DFT results

| Compound | Space group | Theory | Result |
|---|---|---|---|
| tetragonal SrMgAgSn<sub>2</sub> intermetallic | I-4m2 | r2SCAN | C<sub>11</sub> 82.5 GPa; C<sub>12</sub> 27.9 GPa; C<sub>13</sub> 31.1 GPa; C<sub>33</sub> 97.3 GPa; C<sub>44</sub> 28.3 GPa; C<sub>66</sub> 19.8 GPa |
| orthorhombic rubidium cadmium hafnium fluoride RbCdHfF<sub>7</sub> | Cmcm | r2SCAN | electron band mass 0.59 m0 |
| Ba2Pt2GaSn3 | Cm | r2SCAN | mean imaginary part of the interband dielectric function from 800 to 2500 nm 25 |
| Ti2GaN | P63/mmc | r2SCAN | V<sub>zz</sub>(Ti) 0.86 ×10²¹ V/m²; EFG asymmetry parameter η at the Ti site 0.00; modulus of the titanium nuclear quadrupole coupling e²Qq/h 5.15 MHz; highest nuclear quadrupole resonance frequency of titanium 1.10 MHz; V<sub>zz</sub>(Ga) -14.7 ×10²¹ V/m²; EFG asymmetry parameter η at the Ga site 0.00 |
| hexagonal calcium nickel gallium germanide Ca<sub>3</sub>NiGa<sub>3</sub>Ge<sub>2</sub> | P-62m | r2SCAN | free-carrier plasma energy without interband screening 3.40 eV; smallest principal value of unscreened ħω_p 2.94 eV; lowest bulk plasmon energy 13.66 eV; solar-weighted absorptance of an optically thick sample 45 %; light transmittance τ<sub>v</sub> of a 10 nm layer 18 %; spectral extent of optical hyperbolicity 0.00 eV |
| triclinic C<sub>32</sub>H<sub>30</sub>N<sub>2</sub>O<sub>8</sub> | P1 | r2SCAN+rVV10 | electron DOS mass m<sub>de</sub> 18 m0; effective DOS N<sub>c</sub> (T = 300 K) 1.9e+21 cm⁻³; energy distance from the lowest conduction band to the next 0.82 eV; hole effective mass 22 m0; density of states effective mass of holes 9.7 m0; effective density of states in the valence band at 300 K 7.6e+20 cm⁻³ |
| tetragonal calcium yttrium telluride CaY<sub>4</sub>Te<sub>5</sub> | I4/m | r2SCAN+rVV10 | nearest-neighbour Y–Te distance 3.07 Å; nearest-neighbour Ca–Te distance 3.08 Å |
| rhombohedral Sc<sub>4</sub>NiPd<sub>2</sub> intermetallic | R-3m | r2SCAN | free-carrier plasma energy without interband screening 3.61 eV; smallest principal value of unscreened ħω_p 3.39 eV; lowest bulk plasmon energy 11.54 eV; localized surface plasmon resonance quality factor −ε<sub>1</sub>/ε<sub>2</sub> at 633 nm 0.37; solar-weighted absorptance of an optically thick sample 44 %; light transmittance τ<sub>v</sub> of a 10 nm layer 46 % |
| orthorhombic La<sub>2</sub>IrAuZn<sub>4</sub> intermetallic | Amm2 | r2SCAN | L* value 79; CIELAB red-green coordinate a* 1; CIE 1976 b* coordinate 2; chroma C* 2 |
| orthorhombic MnNiGe | Pnma | r2SCAN | ρλ figure of merit along the worst transport axis 21.3 ×10⁻¹⁶ Ω m²; spin polarization of the current 58 % |
| monoclinic bismuth zinc oxide Bi<sub>4</sub>ZnO<sub>9</sub> | P2/c | r2SCAN shifted to the HSE06 gap | refractive index extrapolated to infinite wavelength 2.38; ion-clamped dielectric constant 5.68; index of refraction at 589 nm 2.63; Δn (long-wavelength limit) 0.095; birefringence value (Δn) at λ = 589 nm 0.170; lowest photon energy with direct absorption coefficient α<sub>dir</sub> ≥ 1 μm⁻¹ 2.39 eV |
| tetragonal NbMoPt<sub>14</sub> intermetallic | P4/mmm | r2SCAN | Re ε<sub>r</sub> at 633 nm wavelength -17; ε″(633 nm) 36 |